First-principles data

At the r2SCAN+rVV10 level, a Si atom (in CH3Cl2Si; bonded to C and 2 Cl, and to Ir of the surface) of reacted SiMeCl3 (split into CH3Cl2Si (on Ir) and Cl (on Ir)) on bare Ir(111) slab (adsorbed at a surface density of 0.98 × 10¹⁴ per cm²) (remark: other products may be lower) shows a bond distance R(Si–C) of 1.86 Å, a smallest bonded Si–Cl distance of 2.08 Å, a d_max(Si–Cl) of 2.20 Å, a Si–Ir(surf) bond length of 2.29 Å and a height above the topmost non-hydrogen atom of the adsorbate-free surface of 2.4 Å.

At the ωB97X-D3(BJ) level, gaseous Rh(acac)3⁻ (doublet, anion of: tris(acetylacetonato)rhodium) shows a Hirshfeld charge q(Rh) of 0.48 e, a least positive Hirshfeld charge on one acetylacetonato ligand of -0.53 e, a most positive Hirshfeld charge on one acetylacetonato ligand of -0.41 e, a Hirshfeld spin on Rh of 0.84, a lowest Hirshfeld spin population on one acetylacetonato ligand of 0.01 and a highest Hirshfeld spin population on one acetylacetonato ligand of 0.07.

At the r2SCAN+rVV10 level, the reaction O-H* + O-ZrCl3* → (O)2ZrCl2* + HCl (later ligand exchange; following O-H* + ZrCl4 → O-ZrCl3* + HCl; the grafted Zr is bonded to one O and one OH of the surface) on a-SiO2 with 4.1 OH/nm² (1.45 nm² supercell) (remark: one patch of a glass that a learned potential made) shows a change in the reaction energy on including ZPE, with the products fully separated of -0.17 eV.

According to ωB97M-V//ωB97X-D3(BJ), the gas-phase dissociative electron attachment e⁻ + Si(nPr)(OMe)3 → Si(nPr)(OMe)2 + OCH3⁻ (remark: not checked against measurements) has a minimum energy thermochemically required for the reaction at 0 K of 3.80 eV.